Calculated properties

* dissociation of SiH₃OC(CF₃)(CHC(CF₃)(O))* into hfac* and SiH₃* on the Cu(111) surface, hfac: hexafluoroacetylacetonate: harmonic transition-state theory on RPBE//rev-vdW-DF2 (remark: it probably has a faster way to split) log10 of the backward rate constant in site⁻¹ s⁻¹ at 300 °C and unit coverages 6.1, base-10 logarithm of the reactive sticking coefficient at 300 °C -18.1
* C-type Y₂O₃, Ge interstitial migration, path: the lowest for long-range travel, charge +4: HSE06 (remark: not checked against measurements) migration barrier E_m 2.15 eV, pressure derivative of the migration barrier, dE_m/dP -6.6 Å³, minimum ∂E_m/∂ε_biax over orientations, (001) plane, tensile strain positive -74 meV/%, rate of change of the diffusion barrier with equibiaxial tensile strain in the (001) plane, highest value over orientations 159 meV/%, lower limit over orientations of the slope of hopping barrier versus tensile strain, uniaxial loading along [110] -98 meV/%, maximum strain derivative of the migration barrier over orientations, uniaxial stress along [110] (tensile strain positive) 135 meV/%
* α-cristobalite SiO2(101) with 4.9 single silanols per nm², reaction O-GaEt2* + H2O → O-GaEt(OH)* + C2H6 (co-reactant's ligand exchange; following O-H* + GaEt3 → O-GaEt2* + C2H6; the grafted Ga is bonded to one O and one OH of the surface), 1.63 nm² cell: transition-state theory on rev-vdW-DF2//r2SCAN+rVV10 (remark: r2SCAN+rVV10 missed its lab check on barriers) common logarithm of the barrier-crossing frequency per free site, in s⁻¹, from the gas at 1 Torr and 100 °C -1.9, common logarithm of the barrier-crossing frequency per free site, in s⁻¹, from the gas at 1 Torr and 200 °C -1.3, common logarithm of the barrier-crossing frequency per free site, in s⁻¹, from the gas at 1 Torr and 300 °C -0.8, common logarithm of the barrier-crossing frequency per free site, in s⁻¹, from the gas at 1 Torr and 400 °C -0.5, log k (base 10, s⁻¹) referenced to the adsorbed state, T = 100 °C -1.2, log k (base 10, s⁻¹) referenced to the adsorbed state, T = 200 °C 1.6
* clean (110) surface of tungsten, reaction [C5H14NSi]* + Hf(NMe2)4 → NMe2* + [C5H14NSi]Hf(NMe2)3* (Hf(NMe2)4 = tetrakis(dimethylamido)hafnium) at a full inhibitor layer of (dimethylamino)trimethylsilane (bound by SiMe3(NMe2) → SiC5H14N* + ½ H2; 2.0 per nm²), cell footprint 1.48 nm²: r2SCAN+rVV10 q_B(reacting W, TS) from Bader charge analysis 0.31 e, q_B(reacting Hf, TS) from Bader charge analysis 2.40 e
* H-covered Si(001)-2×1, neutral Pb atom on Si's site, 2.36 nm² cell: r2SCAN+rVV10 change in the cell's outward dipole (with Pb in the sixth atomic layer, from the slab with Pb in the ninth atomic layer) 0.00 e Å
* gaseous [WO2Cl2]2: PBE0-D3(BJ) permanent dipole moment 0.00 D, HOMO eigenvalue -9.49 eV, calculated frontier orbital energy gap 4.97 eV, zero-point vibrational energy (ZPVE) 52.5 kJ mol⁻¹, absolute entropy at 298 K (standard state) 492 J/(mol K), harmonic IR peak position of the most intense band 745 cm⁻¹
* wurtzite Al₀.₆₇Sc₀.₃₃N co-doped with Mg on 2.08% of cation sites and O on 2.08% of anion sites, fully relaxed, single Al₃₁Sc₁₆MgN₄₇O SQS: PBEsol (remark: the same calculation in r2SCAN+rVV10 missed its lab check) ε_xx^∞ (x ⊥ c) 5.37, electronic contribution-only relative permittivity ε_∞,33, 3 ∥ c 5.68
* anatase cell of 8 TiO₂ units in which lead replaces 1 of the titanium atoms and fluorine replaces 2 of the oxygen atoms, space group P4̄2m, lowest-energy configuration sampled, fully relaxed at zero pressure, a ≤ b in the parent anatase frame, single domain, strain held fixed, 0 K: LDA (remark: the same calculation in r2SCAN+rVV10 missed its lab check) relative permittivity ε_r in the b direction from the D–E chord between ±1 MV/cm 41.8, P_ind along b at 1 MV/cm 3.61 μC cm⁻², ESD at 1 MV/cm along b 1.79 J/cm³